compound, symmetry, case, theory, result
orthorhombic MoZr₂N, Immm, -, r2SCAN, formation energy -0.74 eV/atom
orthorhombic Cu₂MnSbS₄, Fmm2, magnetic configuration: parallel, PBEsol, density of states within about 0.4 eV of the Fermi level 0.333 states/eV per atom; spin polarisation near the Fermi level 54.93 %; largest spin moment on one atom 3.662 μB
orthorhombic Fe₃B, Pnma, -, r2SCAN, density of states within about 0.4 eV of the Fermi level 0.469 states/eV per atom; spin polarisation near the Fermi level -38.70 %; largest spin moment on one atom 2.736 μB
rhombohedral Hg₃Zn₄Te₇, R3m, (0001)-plane biaxial strain: -3%, MACE-MPA-0 (machine-learned potential), volume 31.5 Å³/atom